Calculated properties

cubic Ta (space group No. 229), tungsten atoms randomly occupying tantalum lattice sites, 12.0 defects per 100 lattice sites / PBEsol / rms displacement u_rms of atoms from their lattice sites: 0.04 Å / peak principal strain w.r.t. the perfect crystal of equal volume, any cell, error up to 2 percentage points: 0.3 %